Within r2SCAN+rVV10, Hf single atom + V_Se(top) in free-standing 1H-MoSe2 monolayer (adsorption from the upper side, relaxed) (remark: this method missed its lab check) is found to have a z coordinate relative to the sheet's mid-plane of 1.92 angstrom.
Sb single atom + V_Te(top) in free-standing 1H-MoTe2 monolayer (adsorption minimum, atom coming from beneath the sheet) was studied in r2SCAN+rVV10 (remark: this method missed its lab check), where its z coordinate relative to the sheet's mid-plane equals -4.43 angstrom.
one Y atom on free-standing monolayer 1T-PtS2 with one S vacancy in the upper face (at the transition state for passing through) was studied in r2SCAN+rVV10, where its z coordinate relative to the sheet's mid-plane equals 0.71 angstrom, its net atomic charge of Y from Bader analysis equals 1.96 e, its local magnetic moment on the Y atom from Hirshfeld partitioning equals 0.04 μB, its total magnetic moment equals 1 μB, its shortest yttrium–sulfur distance equals 2.65 angstrom and its shortest yttrium–platinum distance equals 2.75 angstrom.
one K atom on a free-standing 1H-WSe2 sheet with an isolated W vacancy (adsorption minimum, atom coming from beneath the sheet) was studied in r2SCAN+rVV10 (remark: this method missed its lab check), where its z coordinate relative to the sheet's mid-plane equals -4.07 angstrom.
Ca single atom + V_S(top) in free-standing 1H-TaS2 monolayer (adsorption minimum, atom coming from beneath the sheet) was studied in rev-vdW-DF2 (remark: the same calculation in r2SCAN+rVV10 missed its lab check), where its z coordinate relative to the sheet's mid-plane equals -3.00 angstrom.
Within r2SCAN+rVV10, one Fe atom on substrate-free monolayer 1H-MoSe2 with an isolated O_Se point defect in the top Se sublayer (adsorption from the upper side, relaxed) (remark: this method missed its lab check) is found to have a z coordinate relative to the sheet's mid-plane of 2.63 angstrom.
a single Ru atom on free-standing 1L 1H-MoS2 with one S vacancy in the upper face at ε = +6% (biaxial tension) (adsorption from the upper side, relaxed) was studied in r2SCAN+rVV10 (remark: this method missed its lab check), where its z coordinate relative to the sheet's mid-plane equals 0.98 angstrom.
Within r2SCAN+rVV10, one Ti atom on a substrate-free InSe single layer with an isolated Se vacancy in the uppermost Se plane (at the transition state for crossing the sheet) is found to have a z coordinate relative to the sheet's mid-plane of 1.98 angstrom, a net atomic charge of Ti from Bader analysis of 1.19 e, a local magnetic moment on the Ti atom from Hirshfeld partitioning of 1.42 μB, a total magnetic moment of 2 μB, a shortest titanium–selenium distance of 2.40 angstrom and a shortest titanium–indium distance of 2.73 angstrom.
one Li atom on a free-standing 1H-WSe2 sheet with an isolated W vacancy (at its most stable site) was studied in r2SCAN+rVV10, where its z coordinate relative to the sheet's mid-plane equals 0.00 angstrom, its net atomic charge of Li from Bader analysis equals 0.88 e, its local magnetic moment on the Li atom from Hirshfeld partitioning equals 0.01 μB, its total magnetic moment equals 1 μB and its shortest lithium–selenium distance equals 2.60 angstrom.
one Pd atom on free-standing monolayer h-BN with a Stone-Wales defect (at its deepest site) was studied in r2SCAN+rVV10 (remark: the atom heals the defect), where its z coordinate relative to the sheet's mid-plane equals 2.09 angstrom, its net atomic charge of Pd from Bader analysis equals 0.06 e, its local magnetic moment on the Pd atom from Hirshfeld partitioning equals 0.00 μB, its total magnetic moment equals 0 μB and its shortest palladium–nitrogen distance equals 2.12 angstrom.
Within r2SCAN+rVV10, Rh single atom + 21.8° 5/7 tilt GB (N-N bonds) in free-standing h-BN monolayer (at the transition state for crossing the sheet) (remark: the highest hop lies on one face, not in the crossing) is found to have a z coordinate relative to the sheet's mid-plane of 1.81 angstrom, a net atomic charge of Rh from Bader analysis of 0.30 e, a local magnetic moment on the Rh atom from Hirshfeld partitioning of 0.58 μB, a total magnetic moment of 1 μB, a shortest rhodium–nitrogen distance of 1.92 angstrom and a shortest rhodium–boron distance of 2.17 angstrom.
Within r2SCAN+rVV10, one Nb atom on free-standing monolayer 1H-MoS2 with a vacancy of one Mo and three of its S neighbours (cut from the upper face) (at its deepest site) is found to have a z coordinate relative to the sheet's mid-plane of -0.16 angstrom, a net atomic charge of Nb from Bader analysis of 1.29 e, a local magnetic moment on the Nb atom from Hirshfeld partitioning of 0.01 μB, a total magnetic moment of 1 μB, a shortest niobium–sulfur distance of 2.36 angstrom and a shortest niobium–molybdenum distance of 3.01 angstrom.
one Na atom on free-standing monolayer 1H-MoTe2 with one Te vacancy in the upper face (where it lands from above) was studied in r2SCAN+rVV10 (remark: this method missed its lab check), where its z coordinate relative to the sheet's mid-plane equals 2.69 angstrom.
Within r2SCAN+rVV10, a single Au atom on free-standing 1L 1H-MoS2 with one S vacancy in the upper face at ε = +4% (biaxial tension) (adsorption minimum, atom coming from beneath the sheet) (remark: this method missed its lab check) is found to have a z coordinate relative to the sheet's mid-plane of -3.65 angstrom.
one Bi atom on a substrate-free InSe single layer with an isolated Se vacancy in the uppermost Se plane (adsorption from the upper side, relaxed) was studied in r2SCAN+rVV10 (remark: this method missed its lab check), where its z coordinate relative to the sheet's mid-plane equals 3.30 angstrom.
Within r2SCAN+rVV10, one W atom on substrate-free monolayer 1H-MoTe2 with an isolated O_Te point defect in the top Te sublayer (at the transition state for crossing the sheet) (remark: the top is a crossing of two electronic states) is found to have a z coordinate relative to the sheet's mid-plane of -3.03 angstrom, a net atomic charge of W from Bader analysis of 0.45 e, a local magnetic moment on the W atom from Hirshfeld partitioning of 3.21 μB, a total magnetic moment of 4 μB, a shortest tungsten–tellurium distance of 2.54 angstrom and an E_def of the sheet of 1.24 eV.